Calculated properties

According to r2SCAN meta-GGA, an O atom (bonded to 1 In, 2 Ga and 1 Zn; 2.88 Å from the defect) at an O vacancy holding one H (charge +1; as H on metal; the missing O was bonded to 1 In, 2 Ga and 1 Zn; nearest metals Ga at 1.8 Å, Ga at 2.1 Å, In at 2.2 Å, Zn at 2.4 Å and Zn at 3.6 Å) in amorphous In-Ga-Zn-O (In:Ga:Zn = 1:2:1) (remark: such values missed their lab check; a learned potential made the glass) has a ¹⁷O quadrupole coupling constant (C_Q) of 2.12 MHz and an EFG asymmetry parameter η of 0.45.
At the RPBE on rescaled rev-vdW-DF2 geometries level, the Al_Si defect 0.7 Å beneath the Si/Ti-terminated (210) surface of TiSi (axes b < c < a) (remark: the same calculation in rev-vdW-DF2 missed its lab check on pure metals) shows a substitution energy of Al for Si relative to bulk Al and bulk Si of 1.00 eV and a segregation energy E_seg with respect to the same type of site at a depth of 5.0 Å (negative if this site is favoured) of 0.11 eV.
At the transition-state theory on optB88-vdW//r2SCAN+rVV10 level, the reaction N-H* + SiH2(NEt2)2 → N-SiH(NEt2)2* + H2 (SiH2(NEt2)2 = bis(diethylamino)silane) on amorphous Si3N4 with 4.3×10¹⁴ cm⁻² NH2 and 4.3×10¹⁴ cm⁻² NH (supercell area 2.33 nm², p_gas = 10 Pa) (remark: r2SCAN+rVV10 missed its lab check on sticking probabilities; its edge-sharing tetrahedra may be unusually reactive; one patch of a glass that a learned potential made; the slab has a lower form; with estimated vibrations) shows a base-10 logarithm of the unimolecular rate constant from the adsorbed state in s⁻¹ at 250 °C of -2.1.
According to RPBE//rev-vdW-DF2, H2* + Br* → HBr* + H* on an Al-terminated Al3Ti(110) slab (remark: not checked against measurements) has a surface reaction energy ΔE, each adsorbate in its own cell of 1.23 eV.